Calculated properties

Compound  Space group  System  Functional  Remark  Result
LiTiIrSi  F-43m  neutral Si vacancy, 64-atom cell  r2SCAN+rVV10  -  total spin magnetic moment of the cell 2 μB; largest on-site spin moment 0.148 μB
V6WMo  Amm2  -  DFT-r2SCAN  -  N(E) within ~0.4 eV of EF 1.238 states/eV per atom
Mo-Co-Rh-Cu compound MoCoRhCu  I-4m2  -  DFT-PBEsol  doubtful: it relaxed to a cell whose proportions differ from the given one's by over 8%  transverse sound velocity vt of the polycrystalline aggregate 3.109 km s⁻¹; elastic Debye temperature θD 447.1 K
B19 RhMo (100)  Pmma  8.8 Å film  DFT-PBEsol  -  surface energy per unit area 2.65 J/m²
Ga8As5Sb3  Pmm2  point defect As(Ga)⁰ (site 1 of 6), 32-atom cell, from the pure elements  DFT-PBEsol  -  formation energy 1.66 eV
Hf2TiPd4As4 (hafnium titanium palladium arsenide)  P1  point defect Hf(As)⁰ (next to 2 Hf, 4 Pd and 2 Ti), 33-atom cell, from the pure elements  PET-OMat-S (machine-learned potential)  -  formation energy 0.50 eV
YGaF6 (yttrium gallium fluoride)  Fm-3m  (001) face, 4.1 Å film  HISS  -  ionization potential 10.63 eV
VTaO4 (vanadium tantalum oxide)  P2_1/c  (010) face, 7.0 Å film  DFT-HSE06  -  CBM depth below vacuum 4.37 eV
Ni3Sn2Sb2 (nickel tin antimonide)  Cm  (010) face, 10.1 Å film  DFT-HSE06  -  N(E) within ~0.2 eV of EF 0.375 states/eV per atom
MgLi2SiSe2S2  C2  -  TASK  -  computed electronic band gap 4.36 eV
U-Pd-Ga compound UPdGa  P-62m  (10-10) face, 5.9 Å film  DFT-PBEsol  -  surface energy per unit area 1.85 J/m²
Cu2MoSe4  I-42m  sheet, 2 layers  r2SCAN+rVV10  -  hole conductivity effective mass (directional harmonic mean) 0.525 m_0